{"compound": "B2 Mo3", "space_group": "P4/mbm", "system": "Ag as a dilute alloying solute", "method": "r2SCAN", "Ag solution enthalpy [eV]": 1.84, "solution enthalpy ΔH_sol of Ag at the solid solubility limit [eV]": 1.84, "change in crystal volume on incorporating a single silver impurity [Å^3]": 1.0}
{"compound": "Ru5Rh", "space_group": "Cm", "system": "dilute Ag solute", "method": "r2SCAN", "Ag solution enthalpy [eV]": 1.70, "solution enthalpy ΔH_sol of Ag at the solid solubility limit [eV]": 1.70, "change in crystal volume on incorporating a single silver impurity [Å^3]": 3.3}
{"compound": "HfTiN2", "space_group": "R-3m", "system": "dilute Ag solute", "method": "r2SCAN", "Ag solution enthalpy [eV]": 2.84, "solution enthalpy ΔH_sol of Ag at the solid solubility limit [eV]": 2.84, "change in crystal volume on incorporating a single silver impurity [Å^3]": 1.9}
{"compound": "C1 W2", "space_group": "P3̄1m", "system": "Ag as a dilute alloying solute", "method": "r2SCAN", "Ag solution enthalpy [eV]": 2.41, "solution enthalpy ΔH_sol of Ag at the solid solubility limit [eV]": 2.41, "change in crystal volume on incorporating a single silver impurity [Å^3]": 3.2}